Calculated properties

1. surface reaction CH3N(CH)CH2CH(CH3)O* + O* ⟶ CH3N(C)CH2CH(CH3)O* + OH* on the Ni(111) slab: rev-vdW-DF2 (remark: this method missed its lab check; only an estimate, as no saddle converged) activation barrier from the separately adsorbed reactants 0.67 eV
2. Y_1 on W(110): transition-state theory on PBEsol with r²SCAN+rVV10's prefactor (remark: the same calculation in r2SCAN+rVV10 missed its lab check on barriers) rate per path of hopping in the easiest direction (25 °C) 1.4e+07 s⁻¹, rate per path of hopping in the easiest direction (100 °C) 1.4e+08 s⁻¹, rate per path of hopping in the easiest direction (250 °C) 2.1e+09 s⁻¹, rate per path of hopping in the easiest direction (400 °C) 9.5e+09 s⁻¹
3. HfAl2O5 with an amorphous structure, one Ar atom, at one cell's bottleneck, in a ring of 4 Al, 1 Hf and 5 O atoms, centred 1.89 Å from the nearest atom of the undisturbed glass, closest contact Ar to Al 2.35 Å: r²SCAN+rVV10 (remark: not checked against measurements; a learned potential made the glass; bonds of the glass change; one of the path's saddles is unconfirmed, so the barrier may be too low) barrier to permeation (highest point of the easiest path through the glass, relative to the free gas) 4.91 eV, barrier to diffusion (highest point of the easiest path through the glass, relative to the lowest site) 3.84 eV, zero-point correction to the barrier to permeation 0.04 eV
4. ordered Hf0.5Zr0.5O2 (Pc), Al_Zr-Y_Hf, polar orthorhombic phase, Hf and Zr in alternate (001) planes, charge -1, spin 1/2, about C1 symmetry, nucleus: Zr with 7 O at 2.02 to 2.40 Å, 2.4 Å from the atom with the most spin: r²SCAN on HSE06 geometries (remark: this charge is never the stable one; the isotropic part lacks core polarization; in a test radical the isotropic part was over 25% off the all-electron value) axial ⁹¹Zr hyperfine coupling b (A∥ = a + 2b) -0.25 MHz
5. amorphous In-Ga-Zn oxide (In:Ga:Zn = 2:3:1), Ga atom (bonded to 5 O; 2.64 Å from the defect) at interstitial H (charge -1; as a hydroxyl; nearest metals In at 2.3 Å, Ga at 2.5 Å, Ga at 2.6 Å, Ga at 2.7 Å and Zn at 3.0 Å): r2SCAN (remark: not checked against measurements; a learned potential made the glass; metals trap two of the electrons, and in HSE06 such forms are almost never as stable as charge +1; includes a lasting rearrangement of the glass; without the cell's charged background, about 0.2 eV higher per unit of positive charge; with the core hole its sign may differ) initial-state Ga 1s binding-energy shift (relative to its element's mean in the defect-free film) -0.59 eV, initial-state Ga 1s binding-energy shift (relative to the same atom without the defect) 0.03 eV
6. amorphous Ga2O3, O atom (bonded to 3 Ga; 2.44 Å from the defect) at an O vacancy holding one H (charge -1; as H on metal; the missing O was bonded to 3 Ga; nearest metals Ga at 1.9 Å, Ga at 2.0 Å, Ga at 2.2 Å, Ga at 3.0 Å and Ga at 3.2 Å): HSE06 on r²SCAN geometries (remark: such values missed their lab check; a learned potential made the glass; metals trap two of the electrons) quadrupole coupling C_Q of ¹⁷O 4.57 MHz
7. gas-phase ion-pair formation e⁻ + TiCl3(SMe) → TiCl3⁻ + SMe⁺ (rearranged) + e⁻: CCSD(T)//ωB97X-D3(BJ) (remark: not checked against measurements; some of this molecule's thresholds have a large triples correction) thermochemical threshold energy at 0 K 8.79 eV
8. Ru1 Ti1 (Pm-3m), vacancy-mediated migration of Ag, on the Ti sublattice, in a pair with one Ti vacancy: PBEsol on r²SCAN geometries (remark: not checked against measurements; an upper bound; activation energies built on it missed their lab check) migration barrier (in all three dimensions) 2.61 eV, top of the highest hop in which the guest moves (above the lowest guest-vacancy pair) 2.49 eV
9. a-Si:H with 10 at.% H (H12Si108 model), reaction Si-H + NH3 → Si-NH2 + H2 of one molecule with one Si-H bond, 3 typical bonds, averaged: r²SCAN on r²SCAN+rVV10 geometries (remark: barely checked against measurements; a learned potential made the glass; some cells of the glass have a lower form; probably about 0.2 eV too low, to judge by coupled cluster on molecules) transition-state energy (relative to the free gas and the empty glass) 1.50 eV
10. AlI4 adsorbed on Al-terminated D023-ZrAl3(110): RPBE//rev-vdW-DF2 (remark: the same calculation in rev-vdW-DF2 missed its lab check; some starts fell apart, so it may be short-lived) formation energy (against Al(s), HI(g) and H2(g)) -4.70 eV
11. Pt2Si (I4/mmm), free-standing 1.83 nm thick (112) film, 9 atomic layers: r2SCAN (remark: not checked against measurements) excess energy over the bulk crystal (0 K) 0.161 eV/atom, excess energy per nominal surface area (0 K) 1.53 J/m²
12. Al(C2H5)3 on EtCp-precovered (3.0 nm⁻²) Al/Ni-terminated NiAl(110), simulation cell of 1.64 nm² in the surface plane: RPBE//rev-vdW-DF2 (remark: the same calculation in rev-vdW-DF2 missed its lab check on clean surfaces; it may split as it lands) adsorption energy (negative if bound) 0.13 eV
13. rhombohedral LaAlO3 (R-3c), Ca on La's site next to a vacancy of O, in its lowest form at each charge: DD-r²SCAN (remark: rough, as the host's stress is far from linear; not checked against measurements) relaxation volume (charge +1, Fermi level at the valence band top) -2.8 Å³, relaxation volume (charge +1, Fermi level at the conduction band bottom) -4.1 Å³, slope of the formation energy with tensile biaxial strain in the (001) plane (charge +1, Fermi level at the valence band top) 57 meV/%, slope of the formation energy with tensile strain under uniaxial stress along [100] (charge +1, Fermi level at the valence band top, minimum over orientations) -17 meV/%, slope of the formation energy with tensile strain under uniaxial stress along [100] (charge +1, Fermi level at the valence band top, maximum over orientations) 28 meV/%
14. unpassivated (10-10) face of wurtzite ZnO, ordered monolayer of the thiol C7H8S (R-SH → RS* + H*, R = benzyl, H* on a surface anion): optB88-vdW on rev-vdW-DF2 geometries (remark: not checked against measurements; a small difference, which magnifies errors) reaction energy per added molecule (on going from 2.39 to 2.98 per nm², negative if favourable) -1.9 eV, reaction energy per added molecule (on going from 2.98 to 3.98 per nm², negative if favourable) -2.3 eV
15. (01-12) surface of InF3, reaction In(PEt3)2* + 3 F* → In vacancy + InF3(PEt3)2(g) at a top In atom (originally bonded to 6 F), lateral cell area of 1.17 nm²: RPBE//r²SCAN+rVV10 (remark: not checked against measurements; a state may be metastable; crowded by its periodic images) desorption energy of the etch product 1.54 eV
16. As1 Ge1 Se1 (Pnna), Au_i defect: r²SCAN+rVV10 distance from the Au atom to its nearest neighbour, As (charge +1) 2.47 Å, distance from the Au atom to its nearest neighbour, Se (charge -1) 2.42 Å
17. surface reaction HCN(ads) → CH(ads) + N(ads) on CoAl(110) (Al/Co termination, Al precoverage 14.3 nm⁻²), simulation cell of 0.91 nm² in the surface plane: harmonic transition-state theory on optB88-vdW//rev-vdW-DF2 (remark: the same calculation in rev-vdW-DF2 missed its lab check on clean surfaces' barriers) log10 of the forward rate constant in s⁻¹ (200 °C) 4.5, log10 of the forward rate constant in s⁻¹ (300 °C) 6.1, log10 of the forward rate constant in s⁻¹ (400 °C) 7.2, log10 of the reaction probability per collision from the gas (300 °C) 0.0
18. a-In-Zn-O (cation ratio In:Zn = 1:2), O atom (bonded to 2 In and 2 Zn; 3.99 Å from the defect) at interstitial H (charge +1; as a hydroxyl; nearest metals Zn at 2.5 Å, Zn at 2.5 Å, Zn at 2.7 Å, Zn at 2.7 Å and In at 2.8 Å): LAK on r²SCAN geometries (remark: such values missed their lab check; a learned potential made the glass) quadrupole coupling C_Q of ¹⁷O 2.42 MHz
19. atomic Cl adsorbed on Si-terminated tetragonal WSi2(112) precovered with 16.9 F per nm², 1.24 nm² cell: rev-vdW-DF2 (remark: the surface itself rearranges; the layer rearranges into a higher form than its reference, and a lower one may exist; the layer has a lower arrangement that the search missed; may include a further rebuilding of the surface) shortest bond from adsorbate Cl to surface Si 2.04 Å
20. reaction HI* + O* → OH* + I* on Cu(111): harmonic transition-state theory on rev-vdW-DF2 (remark: this method missed its lab check on barriers; probably too high; no saddle, as the path falls straight to the products) log10 of the forward rate constant in s⁻¹ (200 °C, per site at unit coverages) 13.0, log10 of the forward rate constant in s⁻¹ (300 °C, per site at unit coverages) 13.1, log10 of the forward rate constant in s⁻¹ (400 °C, per site at unit coverages) 13.1
21. amorphous phase of In-Ga-Zn-O with 3:1:1 cation stoichiometry, O atom (neighbours Ga at 1.84 Å (which has 4 O), In at 2.12 Å (5 O), In at 2.13 Å (6 O), In at 2.47 Å (6 O); 2.4 Å from the defect) at an O vacancy holding one H (charge +1; as H on metal; the missing O was bonded to 3 In; nearest metals In at 2.0 Å, In at 2.1 Å, In at 2.3 Å, Zn at 2.8 Å and Ga at 3.3 Å): LAK ΔSCF on r²SCAN geometries (remark: not checked against measurements; a learned potential made the glass; includes a lasting rearrangement of the glass; without the cell's charged background, about 0.2 eV higher per unit of positive charge) core-level O 1s binding-energy shift (relative to its element's mean in the defect-free film) 0.46 eV
22. a-In-Zn-O (cation ratio In:Zn = 1:1), In atom (with a share of the trapped electrons; neighbours O at 2.12, 2.19 and 2.29 Å; nearest metal Zn at 2.90 Å; 3.8 Å from the defect) at interstitial H (charge -1; as a hydroxyl; nearest metals Zn at 2.3 Å, Zn at 2.5 Å, In at 2.8 Å, Zn at 3.3 Å and In at 3.3 Å): HSE06 on r²SCAN geometries (remark: such values missed their lab check, which had only other elements; a learned potential made the glass; it may ionize in a larger cell; metals trap two of the electrons, and in HSE06 such forms are almost never as stable as charge +1) quadrupole coupling C_Q of ¹¹⁵In 249 MHz, field-gradient asymmetry η 0.78
23. amorphous In-Ga-Zn oxide (In:Ga:Zn = 3:2:1), O atom (bonded to 3 In and 2 Zn; 3.63 Å from the defect) at interstitial H (charge +1; as a hydroxyl; nearest metals Ga at 2.3 Å, Zn at 2.5 Å, Ga at 2.7 Å, In at 2.7 Å and Ga at 3.0 Å): LAK on r²SCAN geometries (remark: such values missed their lab check; a learned potential made the glass) quadrupole coupling C_Q of ¹⁷O 1.22 MHz
24. vapor-phase conversion of TiF4 and SnCl4 into TiClF3 and SnCl3F by exchange of ligands: ωB97X-D3(BJ) Ti-Cl distance (new bond in the first product) 2.17 Å, Ti-Cl Mayer bond order (new bond in the first product) 1.12, Hirshfeld charge on the Ti in the first product 0.74 e, Sn-F distance (new bond in the second product) 1.89 Å, Sn-F Mayer bond order (new bond in the second product) 0.87, Hirshfeld charge on the Sn in the second product 0.65 e